Q: What does r2SCAN meta-GGA give for a single oxygen vacancy with an added NH unit near the amorphous La2O3/amorphous SiO2 heterointerface (0.5 Å into the a-La2O3 from interface 1) (remark: one site in one model; a metastable level in HSE06; the passivant doesn't stay bonded at the defect; its depth differs with its charge; the same calculation in HSE06 missed its lab check)?
A: The transition level above valence band of amorphous La2O3 (+2/+1) is 1.17 eV.